crystal; symmetry; system; method; remark; result
Ba2 O8 Sn3; C2/m, #12; -; DFT (PBEsol); -; computed minimum vertical band gap 2.773 eV
Ga1 In1 La1 Y1; P4mm, #99; neutral vacancy on the Y sublattice, supercell size: 32 atoms, reference: pure elements; DFT-LDA; doubtful: it includes the strain energy of another functional's geometry; formation energy 2.0 eV
Cd4SSe3; Amm2; neutral S interstitial, 32-atom cell, from the pure elements; r²SCAN+D3(BJ)-ATM; doubtful: it includes the strain energy of another functional's geometry; formation energy 1.1 eV
ScSeS; P-1; (100) surface, 14.9 Å film; HSE06 hybrid DFT; -; surface energy 0.7 J m⁻²
Pt2PdCu3; P4/mmm; (110) surface, 7.7 Å film; r2SCAN meta-GGA; -; surface energy 1.9 J m⁻²
Ag1 Ti2 Zr3; P4/mmm, #123; -; DFT (PBEsol); -; "lattice constant a 3.064 angstrom; lattice constant c 12.41 angstrom; mass per unit volume 6.803 g cm⁻³; average nearest-neighbor distance 2.976 angstrom; average bond length from Ti to its 12 closest atoms 3.009 angstrom"
Cs1 I6 Rb1 Sn1; F-43m, #216; -; TPSSh; -; "computed width of the largest electronic gap close to E_F 2.212 eV; computed HOMO-LUMO energy gap ΔE_HL 0.827 eV"
Ni1 Pd2 Sc1; P4/mmm, #123; neutral antisite Ni on the Sc sublattice, supercell size: 32 atoms; r2SCAN meta-GGA; -; "density of states N(E) averaged over approximately E_F ± 0.4 eV 0.701 states/eV per atom; spin polarisation in the vicinity of the Fermi level -51.39 %; net spin magnetization integrated over the cell 5.614 Bohr magnetons; maximum atom-resolved spin moment 1.138 Bohr magnetons"
GeSi7; Pmma; Al substituting for Si (site 4 of 5), 1 in 28; r2SCAN meta-GGA; -; "computed width of the largest electronic gap close to E_F 0.517 eV; computed HOMO-LUMO energy gap ΔE_HL 0.000 eV"
In1 Nb1 Ti2(001); Cmcm, #63; film thickness 9.4 Å; r²SCAN+SOC; -; work function φ 4.4 eV
Al1 Cu1 Ni1 Pt1; Pmmm, #47; -; r2SCAN meta-GGA; -; density of states N(E) averaged over approximately E_F ± 0.4 eV 0.301 states/eV per atom
ordered GaP0.4Sb0.6(11-20); R3m, #160; film thickness 6.2 Å; PET-OMAD-S (machine-learned potential); -; surface energy 0.6 J m⁻²